crystal & space group & case & functional & remark & result \\
\hline
gas-phase reaction Mo(NtBu)2Cl2 → Mo(NtBu)2Cl + Cl & - & - & ωB97M(2)//PBE0-D3(BJ) & - & ΔH$_{diss}$(298 K) of the bond 415.1 kJ mol⁻¹ \\
gas-phase reaction ZnH(NiPr2) → ZnH + NiPr2 & - & - & a collision-limit estimate on CCSD(T)//PBE0-D3(BJ) & not checked against measurements & log10 of an upper bound on the high-pressure rate constant in s⁻¹ at 200 °C -18.2; log10 of an upper bound on the high-pressure rate constant in s⁻¹ at 300 °C -11.9; log10 of an upper bound on the high-pressure rate constant in s⁻¹ at 400 °C -7.4 \\
H adatom on free-standing monolayer GeSe (puckered) & - & - & rev-vdW-DF2 & a carrier spreads over the cell; one charge is never the lowest in HSE06 (negative U); its spin or shape changed in this method; such values missed their lab check & (0/+1) thermodynamic transition level above the valence band edge 0.42 eV; (0/+1) thermodynamic transition level below the conduction band edge 0.77 eV; absolute (+1/0) transition level (vacuum level = 0) -4.29 eV; (-1/0) thermodynamic transition level above the valence band edge 0.79 eV; (-1/0) thermodynamic transition level below the conduction band edge 0.40 eV; absolute (0/-1) transition level (vacuum level = 0) -3.92 eV \\
reaction Rh(CH2CHCH2)3(g) → Rh(s) + 21/4 C(s) + 15/4 CH4(g) & - & - & r²SCAN+rVV10//rev-vdW-DF2 & this method missed its lab check, putting depositions too far uphill & electronic reaction energy ΔE$_{r}$ -5.40 eV; ΔG$_{rxn}$ (200 °C, each gas at 1 bar) -7.09 eV; ΔG$_{rxn}$ (300 °C, each gas at 1 bar) -7.41 eV; ΔG$_{rxn}$ (400 °C, each gas at 1 bar) -7.71 eV \\
interstitial hydrogen in amorphous indium zinc oxide (In:Zn = 5:1) & - & sample #1, 174 atoms & r²SCAN & a learned potential made the glass; not checked against measurements; the RPA puts such levels lower in energy & (+1/-1) transition level below the conduction band minimum (most stable site for each charge state, hydride only for charge -1) -1.35 eV \\
substitutional nitrogen impurity (N_O) in an amorphous oxide of In and Zn in the atomic ratio 2:1 & - & - & DD-PBE0 & a learned potential made the glass; not checked against measurements, and a related check on crystals missed & spread (1σ) of the +1/-1 defect transition level over sites 0.26 eV; standard deviation over sites of the (+1/-1) transition level above the valence band maximum 0.24 eV \\
(0001) face of beta-Si$_{3}$N$_{4}$ bearing 6.0 NH$_{2}$ and 6.0 NH species per square nanometre & - & C atom (in C7H13N2Zr; bonded to H, 2 C and Zr; one of 5 alike) of the adsorbed product of the step N-Zr(C5H5)(NMe2)2* + NH3 → N-Zr(C5H5)(NH2)(NMe2)* + HNMe2 (earlier: ZrCp(NMe2)3 binds at N-H and loses NMe2 as HNMe2), surface concentration Γ = 0.67 nm⁻² & PBEsol ΔSCF on r²SCAN+rVV10 geometries & its lab check passed, but had no case like this; the product may have lower forms & C 1s BE (vs. E$_{vac}$ of the adsorbate-free surface, one-point calibration to experiment) 288.94 eV \\
BN & F-43m & C on N's site, charge -1, no free-carrier scattering, 1e20 defects/cm³ & PBEsol (partly with r²SCAN force constants) + T-matrix and Boltzmann transport & the same calculation in r2SCAN missed its lab check on dopants that give free carriers; the defect's scattering is probably a little low & suppression of the phonon thermal conductivity at 300 K 1.9 %; additional thermal resistivity at 300 K 0.023 m K/kW \\
F interstitial defect in amorphous InGaZnO$_{4}$, cooling rate = 3 K/ps & - & at a site where it rests at charge -1 as a fluoride ion, with F bonded to Zn at 2.09 Å, Ga at 2.13 Å, In at 2.32 Å, Fermi level at the conduction band minimum, against ½F2 & HSE06 (relaxed in HSE06) & a learned potential made the glass; not checked against measurements; one site in one model & E$_{form}$, charge state -1 -3.00 eV \\
α-quartz SiO2 & P3221 & Os on Si's site, net spin 3 μB at charge -1 and 2 μB at charge -2, in a metastable form at charge -2 & r²SCAN & - & mass-weighted lattice relaxation ΔQ between the -1 and -2 charge states 4.24 amu^½ Å; ΔR$_{max}$ between charge states -1 and -2 0.38 angstrom \\
SiH2(NMe2)2 adsorbed on Si(100)-(2×1), with one Cl on each dimer atom & - & molecular adsorption, coverage 0.85 nm⁻² & HSE06-D3//r²SCAN+rVV10 & not checked against measurements & electronic adsorption energy ΔE$_{ads}$, exothermic negative -0.44 eV \\
gas-phase dissociative ionization e⁻ + AlMe2(NiPr2) → AlMe(NiPr2)⁺ + CH3 + 2 e⁻ & - & - & PBE0-D3(BJ)//ωB97X-D3(BJ) & not checked against measurements & thermochemical threshold E$_{th}$(0 K) 8.91 eV \\
wurtzite AlN with Be on 12.5% of the cation sites and Ti on 12.5% of the cation sites & - & stress-free, one quasi-random Al36Be6Ti6N48 cell & r²SCAN+rVV10 & this method missed its lab check & high-frequency relative permittivity ε$_{∞}$ perpendicular to c 4.85; high-frequency dielectric constant parallel to the c axis 5.20 \\
HfZrO4 & Pc & vacancy of O next to interstitial H, polar orthorhombic phase, Hf and Zr in alternate (001) planes, charge -1, at a 4-fold site of O, C1 symmetry & PBEsol at r²SCAN's lattice & - & bond length r(H–Hf) in the defect centre 1.997 angstrom \\
near-interfacial H_i defect in an a-ZrO$_{2}$/a-SiO$_{2}$ stack & - & amorphous ZrO$_{2}$ layer, 4.6 Å away from interface 1, bonded to 1 oxygen when the charge is +1 and to 3 zirconium when it is -1 & HSE & one site in one model; a metastable level; the H stays a proton, with its electrons on the stack's own atoms; its depth differs with its charge; this method missed its lab check & 0/-1 trap level above the valence band edge of amorphous ZrO$_{2}$ 2.62 eV; trap depth below the conduction band of amorphous ZrO$_{2}$, 0/-1 transition 2.45 eV; 0/-1 trap level above the valence band edge of amorphous SiO$_{2}$ 3.32 eV; trap depth below the conduction band of amorphous SiO$_{2}$, 0/-1 transition 4.16 eV \\
Zr & P6$_{3}$/mmc & Ni impurity & RPBE on r²SCAN geometries & the same calculation in r2SCAN missed its lab check & activation energy for interstitial diffusion at equilibrium, referenced to the most stable site 0.54 eV \\